{"formula": "LiAuF6", "sg": "R-3", "xc": "HSE06@PBE", "calculated electronic band gap [eV]": 4.34}
{"formula": "ZnTiMoO6", "sg": "Cm", "case": "(0 1 0)-oriented surface, 5.5 Å thick layer", "xc": "DFT-LDA", "calculated electronic band gap [eV]": 2.13}